Simulation summary

When CaCoRh2B2 [Cmmm] is calculated with r²SCAN, the density ρ is 7.41 g/cm³, the energy above the lowest-energy combination of other phases is 55 meV per atom, the E_coh is 5.54 eV atom⁻¹ and the D(EF) is 0.29 per eV per atom.
When V7O8 [C2] is calculated with r²SCAN+U, the maximum local magnetic moment is 2.19 μ_B, the μ_0M_s is 0.23 T and the lowest energy among non-FM spin configurations, referenced to FM is -216 meV per magnetic atom.
We ran r²SCAN on germylsodium [Pnma] and found that its average volume per atom is 13 Å3/atom.
When Ac3SbSe3 [R3c] is calculated with HSEsol, the formation energy from the elements is -2.1 eV atom⁻¹.
We ran PBE on lithium antimonide [Pm-3n] and found that its magnetic moment per atom is 0.0 μB/atom.
We ran r²SCAN on NaAlGe2O6 [P-4] and found that its formation energy from the elements is -2.2 eV atom⁻¹.
We ran r²SCAN on Ba3PBr3 [P21/m] and found that its average volume per atom is 40 Å3/atom.
When Cs4HgAs2 [R-3m] is calculated with r²SCAN+rVV10, the density ρ is 4.52 g/cm³, the energy above the lowest-energy combination of other phases is -79 meV per atom and the E_coh is 2.00 eV atom⁻¹.